Calculations on a substitutional gold impurity at the tin site in hexagonal Mn3Sn [P6_3/mmc] (1 out of 6) with SevenNet-0 (machine-learned potential) yield an energy of substitution of 0.7 eV.
Calculations on a substitutional mercury impurity at the zinc site (12-fold site) in BaZn6Si2 [P4/mmm] (1 out of 24) with PBEsol yield an energy of substitution of -0.1 eV.
With MACE-MPA-0 (machine-learned potential), we obtain for a substitutional phosphorus impurity at the arsenic site (next to 6 Cr and 3 Ti) in TiCrAs [P-62m] (1 out of 9) an energy of substitution of -1.5 eV.
With PET-OMAD-S (machine-learned potential), we obtain for a substitutional lead impurity at the tin site in TiCoSn [Pnma] (1 out of 8) an energy of substitution of 0.9 eV.
Calculations on a substitutional tellurium impurity at the sulfur site in K2Na2SSe [P4mm] (1 out of 4) with SevenNet-l3i5 (machine-learned potential) yield an energy of substitution of 0.4 eV.
Calculations on Ru substituting for Al in Pt3Al [I4/mcm] (1 in 8) with r2SCAN+D3(BJ)-ATM yield an energy of substitution of 3.7 eV.
Calculations on Cu substituting for Al (site 1 of 2) in D022 TiAl3 [I4/mmm] (1 in 27) with PET-OMat-S (machine-learned potential) yield an energy of substitution of 0.9 eV.
Calculations on a substitutional barium impurity at the rubidium site in Rb2PdSe2 [Immm] (1 out of 16) with LDA (remark: doubtful: it includes the strain energy of another functional's geometry) yield an energy of substitution of -1.1 eV.
Calculations on a substitutional bromine impurity at the selenium site (site 3 of 5) in ordered GeS0.125Se0.875 [Pm] (1 out of 14) with rVV10 yield an energy of substitution of 0.2 eV.
Calculations on a substitutional nickel impurity at the indium site in TlSe-type In0.5Ga0.5Te [I4/mcm] (1 out of 8) with SCAN+rVV10 (remark: doubtful: it includes the strain energy of another functional's geometry) yield an energy of substitution of 2.5 eV.
Calculations on Fe substituting for Co in CoAuSn6 [R-3] (1 in 4) with PBEsol yield an energy of substitution of 0.8 eV.
With vdW-DF3-opt2, we obtain for a substitutional lead impurity at the potassium site in cubic perovskite KTaO3 (1 out of 8) (remark: doubtful: it includes the strain energy of another functional's geometry) an energy of substitution of 2.4 eV.
Calculations on a substitutional yttrium impurity at the hafnium site in HfVMn4 [F-43m] (1 out of 4) with r²SCAN (remark: doubtful) yield an energy of substitution of 1.2 eV.
With MS-B86bl, we obtain for a substitutional chlorine impurity at the boron site in Ni2B [I4/mcm] (1 out of 8) (remark: doubtful: it includes the strain energy of another functional's geometry) an energy of substitution of 4.9 eV.
With r2SCAN+SOC, we obtain for a substitutional vanadium impurity at the titanium site in TiNi4Cu3 [Fmmm] (1 out of 4) an energy of substitution of 0.8 eV.
With PBEsol, we obtain for a substitutional calcium impurity at the silver site in PtAg3 [Pm-3m] (1 out of 24) an energy of substitution of -1.6 eV.